Computed values

Al2SrTe4 [No. 97] by r²SCAN and r²SCAN+rVV10 (remark: signs depend on the cell's orientation) -> EO coefficient r41 -0.11 pm/V
Ag3TaS4 [P-43m] by r²SCAN and r²SCAN+rVV10 (remark: signs depend on the cell's orientation) -> EO coefficient r41 0.29 pm/V
ZnCu2SiSeS3 [No. 8] by r2SCAN meta-GGA (remark: signs depend on the cell's orientation) -> EO coefficient r51 -1.01 pm/V, EO coefficient r42 0.96 pm/V, EO coefficient r13 -0.67 pm/V, EO coefficient r23 0.40 pm/V, EO coefficient r33 -0.28 pm/V, EO coefficient r53 -0.20 pm/V
BaZnO2 [Pna21] by r2SCAN meta-GGA (remark: signs depend on the cell's orientation) -> EO coefficient r33 -8.02 pm/V, EO coefficient r23 3.47 pm/V, EO coefficient r13 3.42 pm/V, EO coefficient r51 3.22 pm/V, EO coefficient r42 2.47 pm/V